Computed values

Task: estimate the ωB97M-V/SMD//B3LYP-D4 result for the aqueous cleavage of the Si-Cl bond of Si(OH)3-Cl by water (helped by HF) (3 further explicit waters, etchant at 1 mol/L, direct path with no adduct) (remark: this method missed its lab check).
Answer: Gibbs energy of the reactant complex relative to the separated reactants (25 °C) 25.2 kJ/mol, Gibbs energy of the transition state relative to the separated reactants (Si-O forms, Si-Cl breaks and 2 H transfers, 25 °C) 51.3 kJ/mol and Gibbs energy of the product complex relative to the separated reactants (25 °C) -7.9 kJ/mol

Q: What does r²SCAN give for the C-Mg pair (C_i–Mg_Si) in 4H-SiC (4H polytype, charge 0, C1 symmetry, local vibrational mode: the 2nd highest of 2, an asymmetric Si-C-Si stretch, in a phonon gap) (remark: the structure may be metastable in r2SCAN)?
A: The share of the mode's kinetic energy (on the defect's C) is 0.47, the share of the mode's kinetic energy (on a Si 1.88 Å from the defect's C) is 0.14, the share of the mode's kinetic energy (on a Si 1.89 Å from the defect's C) is 0.09 and the angle of the motion from the c axis (for the defect's C) is 33 degrees.

Task: estimate the RPBE ΔSCF on r2SCAN+rVV10 geometries result for a surface Al atom (bonded to 9 Al, and to Si of the adsorbate; 0.2 Å above the adsorbate-free surface's top heavy atom) beside reacted SiCl4 (split into Cl3Si (on Al) and Cl (on Al)) on bare Al(111) (coverage 0.91 per nm²) (remark: its lab check passed, but had no case like this; other products may be lower).
Answer: core-level Al 2p3/2 binding energy (from the Fermi level, calibrated to one measured line) 72.63 eV and core-level Al 2p3/2 binding-energy shift (relative to the substrate's own line) -0.01 eV

Task: estimate the RPBE result for the Ru vacancy on Ru/Si-terminated Pnma Ru2Si(010) (bulk-terminated surface) (remark: the same calculation in r2SCAN missed its lab check on pure metals' adatoms; a lower path may exist; this ideal face wouldn't be stable in equilibrium).
Answer: migration barrier (along [100]) 1.41 eV, activation energy of diffusion, formation plus migration (along [100], stoichiometric crystal at 300 °C) 2.12 eV, migration barrier (across [100]) 2.03 eV, activation energy of diffusion, formation plus migration (across [100], stoichiometric crystal at 300 °C) 2.73 eV and migration barrier counted from the lowest metastable state on its path (across [100]) 1.97 eV

Q: What does HSE06-D3//r2SCAN+rVV10 give for HF adsorbed on a diamond (111) slab with each outermost C capped by one H (coverage 1.14 × 10¹⁴ cm⁻², molecular state) (remark: not checked against measurements)?
A: The adsorption energy (negative if bound) is -0.11 eV.

Q: What does r2SCAN+rVV10 give for polar orthorhombic (Pca21) HfO2 with Sc on 12.5% of the cation sites and Nb on 12.5% of the cation sites (stress-free, one quasi-random Hf24Sc4Nb4O64 cell)?
A: The mean static permittivity (at fixed strain) is 23.1, the static permittivity along the long axis a (at fixed strain) is 20.7, the static permittivity along b (at fixed strain) is 25.0 and the static permittivity along the polar axis c (at fixed strain) is 23.8.

Task: estimate the ωB97M-V/C-PCM//B3LYP-D4 with no outer waters result for the aqueous equilibrium [Ge(OH)4] + H3PO4 ⇌ [Ge(H2PO4)(OH)3(H2O)] (ligand, in any protonation state: phosphate) (remark: not checked against measurements, and ωB97M-V/SMD's mean absolute error on binding constants is 8.1 log units).
Answer: log10 of the equilibrium constant at 25 °C -1.8

Q: What does PBEsol give for a kink in a ledge lying along [010] on the (100) surface plane of TiN (space group #225) (unreconstructed, from the vicinal (21 -1 5) surface with kinks 10.5 Å apart and terraces 8.8 Å wide, mean of its two sorts of kink) (remark: the same calculation in r2SCAN+rVV10 missed its lab check)?
A: The kink formation energy is 547 meV.

Task: estimate the optB88-vdW//rev-vdW-DF2 result for the reaction dmap* + H2O* → Hdmap* + OH* on Cu(111) (Hdmap: 1-dimethylamino-2-propanol, dmap: 1-dimethylamino-2-propoxide) (remark: not checked against measurements).
Answer: reaction energy (each species adsorbed separately) 0.29 eV

Q: What does HSE06 give for Sr incorporated on the B sublattice in h-BN (space group #194)?
A: The distance from the Sr atom to its nearest neighbour, N (charge +1) is 2.41 Å, the displacement of the Sr atom from the lattice site (charge +1) is 1.40 Å, the distance from the Sr atom to its nearest neighbour, N (charge 0) is 2.29 Å, the displacement of the Sr atom from the lattice site (charge 0) is 1.23 Å, the distance from the Sr atom to its nearest neighbour, N (charge -1) is 2.25 Å and the displacement of the Sr atom from the lattice site (charge -1) is 1.19 Å.

Q: What does rev-vdW-DF2 give for splitting of chemisorbed SiF2I2 into adsorbed SiFI2 and a fluorine adatom on Si-terminated MoSi2(112) with the tetragonal structure (remark: not checked against measurements)?
A: The reaction energy (each species adsorbed separately) is -1.34 eV.

Q: What does RPBE give for Co in hcp Ru at the symmetric tilt grain boundary with boundary plane (10-11) and rotation axis [1-210] (solute concentration at the boundary of 1 atom/0.66 nm²) (remark: the same calculation in r2SCAN missed its lab check)?
A: The segregation energy from a substitutional site in bulk Ru (negative if bound) (most stable site) is -0.37 eV.

Task: estimate the ωB97M-V/SMD//B3LYP-D4 with 12 explicit outer waters result for the aqueous equilibrium [Bi(H2O)8]³⁺ + C2H8N2 ⇌ [Bi(C2H8N2)(H2O)5]³⁺ + 3 H2O (ligand, in any protonation state: ethylenediamine) (remark: this method missed its lab check; the method's mean absolute error on like measurements is 1.8 log units; a structure keeps a stray imaginary mode).
Answer: log10 of the binding constant at 25 °C 10.5 and standard Gibbs energy of reaction at 25 °C -59.7 kJ/mol

Task: estimate the CCSD(T)//ωB97X-D3(BJ) result for the gas-phase electron-impact dissociative ionization BOI + e⁻ → O⁺ + BI + 2e⁻ (remark: not checked against measurements).
Answer: thermochemical threshold energy at 0 K 21.87 eV

Task: estimate the r²SCAN result for the bcc Mo(110) / δ-Ni2Si(010) junction (stacking from bottom to top, 9:2 coincidence cell, strain ≤ 2.4%, close-packed rows rotated by 6° from one crystal to the next) (remark: an idealized interface).
Answer: interlayer spacing (between the lower Mo and the upper Ni2Si) 2.20 Å, shortest Mo-Si distance (between the lower Mo and the upper Ni2Si) 2.52 Å and shortest Mo-Ni distance (between the lower Mo and the upper Ni2Si) 2.48 Å

Task: estimate the rev-vdW-DF2 result for scission of SiH3I* into SiH2I* and H* on the (011) face of IrSi terminated by Si (axes b < a < c) (remark: this method missed its lab check; the saddle has no imaginary mode on a rigid slab; it probably has a faster way to split; the saddle is mainly another motion than the bond's breaking).
Answer: activation barrier from the adsorbed reactant 0.02 eV and energy of the transition state relative to the gas-phase reactant -0.57 eV

Task: estimate the r²SCAN result for O on N's site in a stack of monoclinic HfO2(010) between TiN(001) electrodes with 7.5 more O per nm² (6-fold Ti-coordinated site in the electrode, 4.4 Å from interface 1, 9.4×10¹³ cm⁻²) (remark: one site in one model; only its sign was checked against measurements).
Answer: shift of the electron barrier (positive if the effective work function rises) -0.03 eV

Task: estimate the ωB97M-V//ωB97X-D3(BJ) result for the gas-phase dissociation TaF4(OtBu)⁺ (rearranged) → TaF3(OtBu) + F⁺ (remark: not checked against measurements).
Answer: dissociation energy at 0 K 13.92 eV

Q: What does r2SCAN+rVV10 give for tricarbonyl(cycloheptatriene)molybdenum adsorbed on a full inhibitor layer of bis(dimethylamino)dimethylsilane (bound by SiMe2(NMe2)2 → SiC6H17N2* + ½ H2; 2.0 per nm²) on Mo (110), bare (A = 1.54 nm² per cell) (remark: it binds more strongly between the inhibitors)?
A: The shortest distance from the molecule's O to an inhibitor's H is 2.41 Å, the height of the precursor's Mo above the undisturbed layer's top heavy atom is 2.0 Å and the net Bader charge of the adsorbed molecule is -0.38 e.

Task: estimate the HSE06 result for Ru on Ga's site in CuAu-I ordered InGaAs2 (space group P-4m2) (an ordered alloy, in its lowest form at each charge) (remark: not checked against measurements).
Answer: relaxation volume (charge 0) -4.9 Å³, slope of the formation energy with tensile biaxial strain in the (001) plane (charge 0) -11 meV/%, slope of the formation energy with tensile strain under uniaxial stress along [100] of the tetragonal cell (charge 0, minimum over orientations) -38 meV/% and slope of the formation energy with tensile strain under uniaxial stress along [100] of the tetragonal cell (charge 0, maximum over orientations) 27 meV/%

Q: What does HSE06-D3(BJ)//r2SCAN+rVV10 give for the etch step *OH + *OH → *O + H2O(g) (H2O forming from OH and a neighbouring OH; once the site has reacted with 2 HBr) on bare (001) face of tetragonal-phase SrTiO3, terminated by a SrO plane (surface area of 1.21 nm² per cell) (remark: not checked against measurements; the initial surface may have a lower form; the product is barely a minimum)?
A: The reaction energy (to the adsorbed products, before desorption) is 0.43 eV.

Q: What does r2SCAN+rVV10 give for a free-standing (111) film of 3 cation layers cut from non-polar orthorhombic (Pbcn) Hf0.5Zr0.5O2 (indexed on a 4.9 × 5.7 × 5.2 Å cell, Hf and Zr in alternate planes, bare) (remark: not checked against measurements; it may have no barrier to the lower form; only metastable)?
A: The mean bond length of O bound to 2 cations (at the face with the lower vacuum level) is 1.98 Å, the mean Bader charge of O bound to 2 cations (at the face with the lower vacuum level) is -1.27 e, the mean bond length of O bound to 3 cations (at the face with the lower vacuum level) is 2.13 Å and the mean Bader charge of O bound to 3 cations (at the face with the lower vacuum level) is -1.35 e.

Task: estimate the r2SCAN+rVV10 result for the reaction H(g) → H(surface) on Pd(111) slab, initially bare, with H surface coverage of 15.3 atoms per square nanometre (surface area of 0.79 nm² per cell) (remark: this method missed its lab check; its electronic state is in doubt; r2SCAN+rVV10's magnetism here may be an artefact).
Answer: mean reaction energy (from zero up to this coverage) -2.90 eV

Q: What does HSE06+rVV10 on r2SCAN+rVV10 geometries give for lone tungsten adatom on suspended monolayer 1H-MoSe2 with one oxygen dopant replacing an Se atom of the upper face (remark: not checked against measurements; the top is a crossing of two electronic states; a trap on the path costs more to leave; from below, a trap on the path costs more to leave)?
A: The barrier to pass through the sheet from where it lands (from above) is 1.04 eV and the barrier to pass through the sheet from where it lands (from below) is 0.15 eV.

Task: estimate the ωB97M-V//ωB97X-D3(BJ) result for gaseous NMe3 (name: trimethylamine).
Answer: N 2p share of the orbital emptied by vertical ionization 67 %, H 1s share of the orbital emptied by vertical ionization 23 %, C 2p share of the orbital emptied by vertical ionization 4 %, N 2s share of the orbital emptied by vertical ionization 4 % and root-mean-square radius of the orbital emptied by vertical ionization 1.5 Å

Q: What does RPBE//rev-vdW-DF2 give for the reaction Al(CH3)I2* → AlI2* + CH3* on Al-terminated θ-CuAl2(001)?
A: The activation barrier from the adsorbed reactant is 0.89 eV and the energy of the transition state relative to the gas-phase reactant is -0.23 eV.

Task: estimate the PBEsol ΔSCF on r2SCAN+rVV10 geometries result for a C atom (in a molecule with no bond to the surface; bonded to 3 H and C) of intact adsorbed BuPO3H2 on α-cristobalite SiO2(101) surface with 4.9 single silanol groups per nm² (coverage 0.61 × 10¹⁴ cm⁻²) (remark: its lab check passed, but had no case like this).
Answer: core-level C 1s binding energy (from the vacuum level of the adsorbate-free surface, calibrated to one measured line) 290.34 eV

Task: estimate the RPBE on rescaled r2SCAN geometries result for an isolated [0001] nanowire with a diameter of 0.65 nm, made of NbSi2 (space group #180) (Nb5Si10 per period, 15 atoms in total) (remark: partly reconstructed from the ideal cut).
Answer: density of states at the Fermi level 0.364 states/(eV atom)

Task: estimate the PBEsol on r2SCAN geometries result for Al diffusion by exchange with a vacancy in TiRu (space group #221) (replacing titanium, paired with a vacancy on the Ti sublattice, rich limits from elemental solids or vacancy formation energy falling to zero, secondary compounds ignored) (remark: the same calculation in r2SCAN missed its lab check; an upper bound; diffusion in real samples may be far faster).
Answer: activation energy of diffusion with equilibrium vacancies (Ru-rich) 5.07 eV and activation energy of diffusion with equilibrium vacancies (Ti-rich) 6.58 eV

Task: estimate the ωB97M-V//ωB97X-D3(BJ) result for the gas-phase dissociation BCl2(NEtMe) → BCl2 + NEtMe (remark: not checked against measurements).
Answer: bond dissociation energy at 0 K 5.40 eV

Q: What does r²SCAN give for a Zn atom (bonded to 4 O; 3.66 Å from the defect) at interstitial H (charge -1; as a hydroxyl; nearest metals Ga at 2.4 Å, In at 2.6 Å, In at 2.7 Å, Zn at 3.3 Å and In at 3.6 Å) in amorphous In-Ga-Zn oxide (In:Ga:Zn = 3:1:2) (remark: not checked against measurements; a learned potential made the glass; it may ionize in a larger cell; metals trap two of the electrons, and in HSE06 such forms are almost never as stable as charge +1; without the cell's charged background, about 0.2 eV higher per unit of positive charge; with the core hole its sign may differ)?
A: The initial-state Zn 1s binding-energy shift (relative to its element's mean in the defect-free film) is -0.01 eV and the initial-state Zn 1s binding-energy shift (relative to the same atom without the defect) is -0.12 eV.

Task: estimate the PBEsol result for the (21-30) 180° domain wall in wurtzite BeO (IDB* structure, kink-kink separation 2.5 cells, kink-mediated wall motion using the existing kinks) (remark: not checked against measurements).
Answer: wall energy 251 mJ/m², barrier for the whole wall to move one step 184.8 mJ/m² and change in polarization across the wall 247.4 μC/cm²